Simulation summary

At the DFT (PBEsol) level, HfO2 (polar orthorhombic Pca2₁) doped with Mg on 6.25% of the cation sublattice and charge-balanced by vacancies on 3.12% of O sites (Hf30Mg2O62 SQS (one configuration), (111) film, in-plane strain +2% biaxial, single domain, long axis labelled 1, polarization axis labelled 3 with its sense taken from the fluorite parent) (remark: not checked against measurements) shows a substrate-clamped piezoelectric constant d33,f in the out-of-plane direction of 4.79 pm/V. According to PBE0-D3(BJ), the gas-phase reaction Cu(dmap)2 + H2O → Cu(OH)(dmap) + Hdmap (dmap: 1-dimethylamino-2-propoxo) (remark: not checked against measurements; the saddle lies below the separated products; the barrier from the reactants' complex may be much higher) has a Δ‡H (one step, 298 K, from separated reactants) of 1.5 kJ/mol and a single-step activation entropy from isolated reactants at T = 298 K, p = 1 bar of -160 J/(mol K). At the rev-vdW-DF2 level, Mo(OH) adsorbed on Si-terminated hexagonal MoSi2(10-11) shows a d_min(Mo–Si), adsorbate Mo to surface Si of 2.34 Å, a shortest adsorbate-surface Mo-Mo bond length of 2.65 Å, a length of the Mo–O bond in the adsorbed state of 1.89 Å and a length of the O–H bond in the adsorbed state of 0.97 Å. At the B2GP-PLYP-D3(BJ)//ωB97X-D3(BJ) level, electron-impact cracking of TiClBr2 gas to TiBr2⁺ + Cl + 2e⁻ (remark: not checked against measurements) shows a thermochemical threshold Eth(0 K) of 12.40 eV. At the harmonic transition-state theory on RPBE//rev-vdW-DF2 level, SiIOCH(CH2N(CH3)2)(CH3)(ad) → dmap(ad) + SiI(ad) on the Ni/Si termination of NiSi(111) (dmap: 1-dimethylamino-2-propoxide) (remark: close to its periodic image, so may depend on the cell's size; the barrier may be too low, as DFT didn't follow the whole path) shows a log10 of the rate constant of the forward reaction in s⁻¹ at 200 °C of 8.9, a log10 of the rate constant of the forward reaction in s⁻¹ at 300 °C of 9.4, a log10 of the rate constant of the forward reaction in s⁻¹ at 400 °C of 9.9 and a log10(k_rev/s⁻¹) at 300 °C, per site at unit coverages of 0.5. At the HSE06 hybrid DFT level, Zn on Al's site next to a vacancy of Al in wurtzite AlN (P63mc) (in the lowest form on its migration path) (remark: the pair may not be bound; a rival form or path lies close; not checked against measurements) shows an algebraically smallest eigenvalue of Pij, the elastic dipole tensor, in the -4 charge state with EF at the valence-band edge (positive if the crystal expands) of -10.4 eV, a P2 (principal elastic dipole components ordered P1 ≤ P2 ≤ P3, positive = expansive), q = -4, EF = E_VBM of 33.8 eV and a highest elastic dipole principal value for the defect with charge -4, Fermi level at the top of the valence band (expansion positive) of 34.1 eV. According to r2SCAN meta-GGA, an O atom (bonded to 3 In; 2.96 Å from the defect) at an O vacancy holding one H (charge -1; as H on metal; the missing O was bonded to 3 In; nearest metals In at 2.1 Å, In at 2.2 Å, In at 2.4 Å, Ga at 2.9 Å and In at 3.5 Å) in amorphous In-Ga-Zn-O (In:Ga:Zn = 10:1:1) (remark: such values missed their lab check; a learned potential made the glass; it may ionize in a larger cell; metals trap two of the electrons, and in HSE06 such forms are almost never as stable as charge +1; includes a lasting rearrangement of the glass) has an oxygen-17 quadrupolar coupling C_Q of 5.64 MHz and a ηQ of 0.35. According to r2SCAN meta-GGA, Au (Fm-3m) (in shear on (111) along [-1-12], other stresses relaxed) (remark: past the first instability in r2SCAN) has a strain along the plane normal under 10.5% shear of 2.4 %, a strain along the plane normal under 12.2% shear of 3.2 %, a strain along the plane normal under 14% shear of 4.0 %, a strain along the plane normal under 15.7% shear of 4.7 %, a strain along the plane normal under 17.5% shear of 5.5 % and a strain along the plane normal under 21% shear of 7.0 %. According to r2SCAN meta-GGA, an O atom (bonded to 2 Ga and 1 Zn; 3.57 Å from the defect) at an O vacancy (charge 0; the missing O was bonded to 1 In and 2 Ga; nearest metals Ga at 1.5 Å, Ga at 1.6 Å, In at 2.3 Å, Zn at 3.1 Å and Ga at 3.4 Å) in amorphous In-Ga-Zn-O (In:Ga:Zn = 1:1:2) (remark: not checked against measurements; a learned potential made the glass; with the core hole its sign may differ) has an O 1s binding energy shift in the initial-state approximation, relative to the O mean in the pristine film of 0.02 eV and an initial-state O 1s core-level shift (CLS) from the same atom's binding energy in the pristine structure of 0.00 eV. According to DLPNO-CCSD(T)/CBS//B3LYP-D4 plus ωB97M-V/SMD solvation, the aqueous cleavage of the Si-Br bond of SiH2(SiH3)-Br (a cluster model of silicon after a halogen's etch) by HF2⁻ (3 further explicit waters, etchant at 1 mol/L, associative path) (remark: this method missed its lab check; the change with temperature is unreliable; rough, as its top isn't a saddle) has a log₁₀(k_TST/s⁻¹) per bond (80 °C, [etchant] = 1 M) of 6.4. At the HSE06 hybrid DFT level, an Au_{i} center in alpha-quartz SiO2 (P3221, No. 154) (ground-state configuration in each charge state) (remark: the supercell may bias an open shell's anisotropy; not checked against measurements) shows a hydrostatic strain-induced shift in formation energy for charge state q = +2 at ΔV/V = -1.5%, with EF at the valence band maximum of 29 meV, a hydrostatic strain-induced shift in formation energy for charge state q = +2 at ΔV/V = +1.5%, with EF at the valence band maximum of -18 meV, a change in defect formation energy at -2% biaxial strain in the (001) plane for charge state +2, with the Fermi level at the VBM of 105 meV, a change in defect formation energy at +2% biaxial strain in the (001) plane for charge state +2, with the Fermi level at the VBM of -42 meV, a strain-induced shift in formation energy for the lowest-energy defect orientation, uniaxial stress along [100], -1% strain, q = +2, EF = E_VBM of -9 meV and a strain-induced shift in formation energy for the lowest-energy defect orientation, uniaxial stress along [100], +1% strain, q = +2, EF = E_VBM of -11 meV. At the DFT-LDA level, ZB Al0.83Sc0.17N containing 4.17% gadolinium (cation basis) (cell and ions relaxed to zero stress, single Al38Sc8Gd2N48 SQS cell) (remark: not checked against measurements) shows a unit-cell dimension a of 4.456 Å. According to rev-vdW-DF2, SiCl3 adsorbed on Si-terminated ZrSi2(021) (axes c < a < b) (remark: this method missed its lab check) has a formation energy relative to HCl(g), SiH4(g) and H2(g) of -3.53 eV. According to optB88-vdW//rev-vdW-DF2, the reaction cyclo[C(CCH)CHCHCHCHCH]* + O* → cyclo[C(CCH)CCHCHCHCH]* + OH* on Mo(110) (remark: not checked against measurements) has an energy of reaction with all species adsorbed separately of 1.30 eV. At the rev-vdW-DF2 level, a 5-layer stack of WS2 in AbA CaC AcA BaB AbA stacking (stacking listed bottom to top, anions in uppercase) (remark: not checked against measurements) shows a ⟨φ⟩_2 − ⟨φ⟩_1 (layer averages of the electrostatic potential at the atoms, numbered from the lowest layer) of 68.3 mV, a ⟨φ⟩_3 − ⟨φ⟩_2 (layer averages of the electrostatic potential at the atoms, numbered from the lowest layer) of 0.7 mV, a ⟨φ⟩_4 − ⟨φ⟩_3 (layer averages of the electrostatic potential at the atoms, numbered from the lowest layer) of 60.6 mV and a ⟨φ⟩_5 − ⟨φ⟩_4 (layer averages of the electrostatic potential at the atoms, numbered from the lowest layer) of -8.3 mV. At the r2SCAN on r2SCAN+rVV10 geometries level, a Ti atom (in Cl3Ti; bonded to 3 Cl, and to 2 Si and 2 Ti of the surface) of reacted TiCl4 (split into Cl3Ti (on Si and Ti) and Cl (on Ti)) on clean (001) face of TiSi2 in the C54 structure (θ = 0.64 nm⁻²) (remark: the thin slab distorts; the surface is metastable, as it has a lower form; other products may be lower) shows a Bader charge on Ti in the ground state of 1.43 e, a Bader charge of Ti with the core hole (hole charge included) of 1.07 e and an extra electrons in the adsorbate's Bader volumes with the core hole relative to the ground state (overestimate of charge transfer) of 1.28.